compound  method  remark  adsorption energy of the adatom attached to the step from the lower terrace, free-atom reference (negative = bound) [eV]
single Cu adatom at an Co-substituted B-type step of Cu(111), with every second edge atom replaced by Co  DFT-PBEsol  the same calculation in r2SCAN+rVV10 missed its lab check on metal adatoms; the added element's arrangement is assumed  -3.864
a single Ir adatom at an A step (with a square microfacet), with Sn in every second site of its edge, of Ir(111)  RPBE  the same calculation in r2SCAN+rVV10 missed its lab check on metal adatoms; the adatom is metastable, as it's lower once it enters or rearranges the surface; the added element's arrangement is assumed  -5.855